CAM-B3LYP run on trigonal Cd3Zn3S2Te4 (P3m1, No. 156), [1-100], [0001] shear strain component = +2.25% finished: calculated direct band gap = 3.382 eV, elastic strain energy = 0.854 meV per atom, shearing stress = 0.419 GPa